Calculated properties

Formula & Space group & Case & Functional & Remark & Result \\
\hline
single iridium adatom on the iridium/silicon-terminated (010) face of MnP-structured IrSi & - & bulk-truncated surface & RPBE & the same calculation in r2SCAN missed its lab check on pure metals' adatoms; the perfect crystal would probably distort at 0 K; this ideal face wouldn't be stable in equilibrium; the crystal distorts easily, so it may depend on the cell & migration energy barrier in the [100] direction 1.17 eV \\
cubic yttria & Ia-3 & gallium hopping between interstitial positions, path: the lowest for long-range travel, charge +1 & r2SCAN & not checked against measurements & migration energy 0.53 eV \\
divanadium nitride & P-31m & tungsten hopping between interstitial positions & PBEsol on r²SCAN geometries & not checked against measurements; a lower path may be missing & migration barrier within the (001) plane 1.95 eV; highest saddle-point energy along the W diffusion path relative to bulk W 8.33 eV; migration barrier for purely interstitial diffusion, without occupying a host lattice site 2.37 eV \\
dimolybdenum nitride & I41/amd & vacancy-mediated migration of aluminum, replacing molybdenum, with a molybdenum-site vacancy as its partner & r2SCAN & not checked against measurements; the host's order may not be its lowest; the perfect host can distort, which makes this less sure; activation energies built on it missed their lab check & activation energy for migration in the [010] direction 2.79 eV; E_m (3D), upper bound 2.80 eV; highest transition-state energy among the impurity hops, referenced to the ground-state impurity–vacancy complex 0.94 eV \\
orthorhombic nickel monosilicide & Pnma & oxygen hopping between interstitial positions, path: the lowest for long-range travel along one line & r2SCAN & not checked against measurements & migration energy 0.52 eV \\
purple plague & Fm-3m & complex of one Al atom on an Au site and one Au vacancy & PBEsol & the same calculation in r2SCAN missed its lab check on diffusion in compounds & migration energy 1.46 eV; activation enthalpy of diffusion, ΔH_f + ΔH_m, at stoichiometry and 300 °C 4.67 eV \\
diffusion of the Al self-interstitial along the coincidence interface of RuAl(110) with Ti-terminated TiN(111) & - & 13:21 surface unit cells, twist angle 11.3°, in-plane strain in TiN of 1.7% and -1.2% & RPBE & the same calculation in r2SCAN missed its lab check; an idealized interface; the defect's lowest form includes an antisite, and might come apart; may depend on the cell's width & energy barrier to migration along [001] 1.03 eV; energy barrier to migration along [1-10] 1.03 eV \\
Ti2AlC & P63/mmc & vacancy-mediated migration of silicon, replacing aluminum, with an aluminum-site vacancy as its partner & r2SCAN & not checked against measurements; activation energies built on it missed their lab check & migration barrier within the (001) plane 0.93 eV; highest transition-state energy among the impurity hops, referenced to the ground-state impurity–vacancy complex 0.70 eV \\
HZO & Pc & platinum hopping between interstitial positions, an ordered alloy, path: the lowest for long-range travel along one line, charge 0 & PBEsol & not checked against measurements & migration energy 0.74 eV \\
diffusion of the Co vacancy along the Σ5 (310)[001] symmetric tilt grain boundary in fluorite CoSi2 & - & - & r2SCAN & not checked against measurements & energy barrier to migration along [001] 2.72 eV; energy barrier to migration along [1-30] 3.63 eV; lowest-direction migration energy relative to bulk 0.09 eV; migration barrier in the easiest direction minus the bulk's, plus the segregation energy -1.25 eV \\
atomic silicon adsorbed on the Si-terminated (0001) surface of CaSi2 in the R-3m structure & - & most stable bulk-truncated termination & PBEsol & the same calculation in r2SCAN missed its lab check on pure metals' adatoms; this ideal face wouldn't be stable in equilibrium & migration energy 0.88 eV \\
TaB2 & P6/mmm & Al migration by the interstitial mechanism & optB86b-vdW on r²SCAN geometries & not checked against measurements & migration barrier within the (001) plane 3.17 eV; E_m (3D), upper bound 4.12 eV; highest saddle-point energy along the Al diffusion path relative to bulk Al 11.10 eV; ΔE (true interstitial − most stable form, on a host atom's site) 2.87 eV; migration barrier for purely interstitial diffusion, without occupying a host lattice site 0.95 eV \\
Rh adatom on Rh-terminated Pnma Rh2Si(100) & - & most stable bulk-truncated termination & PBEsol & the same calculation in r2SCAN missed its lab check on pure metals' adatoms; a lower path may exist & diffusion barrier E_m perpendicular to [010] 1.80 eV; diffusion activation energy Q = E_f + E_m across [010], stoichiometric crystal at 300 °C 2.36 eV \\
adsorbed tungsten atom on the (321) facet of bcc tungsten & - & in a larger supercell of 144 lattice sites, no surface reconstruction & PBEsol & the same calculation in r2SCAN missed its lab check & migration energy barrier in the [-111] direction 0.98 eV \\
diffusion of the Si self-interstitial along the coincidence interface of B20 CoSi(001) with Ru(0001) & - & 5:15 coincidence cell, rotation angle 11.6°, Ru strained by 2.5% and -1.4% & PBEsol & the same calculation in r2SCAN missed its lab check; an idealized interface; not relaxed in its magnetic state; the interface was relaxed in a higher electronic state & energy barrier to migration along [100] 1.85 eV; energy barrier to migration along [010] 1.85 eV \\
Ti vacancy defect on the FeB-type TiSi(110) surface terminated by both Si and Ti atoms & - & bulk-truncated surface & RPBE & the same calculation in r2SCAN missed its lab check on pure metals' adatoms; a lower path may exist; uses lower magnetic states in which it wasn't relaxed; another, rearranged cut of this plane is lower; this ideal face wouldn't be stable in equilibrium & migration energy barrier in the [001] direction 2.58 eV; total activation energy of diffusion (E_form + E_mig) in the [001] direction, stoichiometric crystal at 300 °C 2.86 eV; diffusion barrier E_m perpendicular to [001] 3.31 eV; diffusion activation energy Q = E_f + E_m across [001], stoichiometric crystal at 300 °C 3.59 eV \\
beta-Si3N4 & P63/m & Hf migration by the interstitial mechanism, path: the lowest for long-range travel along one line, charge +2 & PBEsol & not checked against measurements & migration energy 0.60 eV; volume of migration, defined as +∂E_m/∂p -0.7 Å3 \\
tungsten disilicide & I4/mmm & copper hopping between interstitial positions & PBEsol on r²SCAN geometries & not checked against measurements & migration barrier within the (001) plane 3.19 eV; E_m (3D), upper bound 3.88 eV \\
diffusion of the Al self-interstitial in bulk Al3Sc & - & - & r2SCAN & this method missed its lab check & E_m 0.07 eV \\
Ti2N & P42/mnm & Ge migration by the vacancy mechanism, on Ti's site, paired with a vacancy of Ti & RPBE on r²SCAN geometries & not checked against measurements; activation energies built on it missed their lab check & activation energy for migration in the [001] direction 2.61 eV; E_m (3D), upper bound 2.91 eV; highest transition-state energy among the impurity hops, referenced to the ground-state impurity–vacancy complex 1.07 eV \\
titanium nitride & Fm-3m & vacancy-mediated migration of lithium, replacing titanium, with a titanium-site vacancy as its partner & RPBE on r²SCAN geometries & not checked against measurements; activation energies built on it missed their lab check & activation energy for migration in three dimensions 3.04 eV; highest transition-state energy among the impurity hops, referenced to the ground-state impurity–vacancy complex 1.56 eV \\
diffusion of the Ir vacancy along the metastable form of the coincidence interface of IrAl(110) with O-terminated α-quartz SiO2(0001) & - & 10:6 surface unit cells, twist angle 0°, in-plane strain in SiO2 of 1.4% and -0.6% & RPBE & the same calculation in r2SCAN missed its lab check; an idealized interface; the clean interface may be only metastable & energy barrier to migration along [001] 3.15 eV; energy barrier to migration along [1-10] 2.38 eV; lowest-direction migration energy relative to bulk -1.86 eV; migration barrier in the easiest direction minus the bulk's, plus the segregation energy -2.85 eV \\
niobium nitride & P-6m2 & cobalt hopping between interstitial positions & optB86b-vdW on r²SCAN geometries & not checked against measurements & activation energy for migration in three dimensions 3.62 eV; highest saddle-point energy along the Co diffusion path relative to bulk Co 9.37 eV \\
4H-silicon carbide & - & migration of the B_{Si}–V_{Si} pair, path: the lowest for long-range travel within one plane, charge 0 & HSE06 & not checked against measurements & migration energy 7.19 eV \\